DFT results

## Ti₄Zr₃N₇ (C2/m, no. 12), -1.6% uniaxial strain along [001]
r2SCAN+SOC results
electronic density of states near the Fermi level (within about 0.4 eV): 0.388 states/eV per atom

## PtPd₂Fe (Fmmm, no. 69), spins ferromagnetic
DFT (LDA) results
electronic density of states near the Fermi level (within about 0.4 eV): 1.053 states/eV per atom
spin polarization near EF: -21.50 %
maximum local spin moment: 3.051 μB

## Co₆Nb₇ mu phase, +4.5% biaxial strain in the (0001) plane, other dimensions held
RPBE results
electronic density of states near the Fermi level (within about 0.4 eV): 1.232 states/eV per atom

## Lu2CuGa8 (P4/mmm)
DFT-PBEsol results
electronic density of states near the Fermi level (within about 0.4 eV): 0.358 states/eV per atom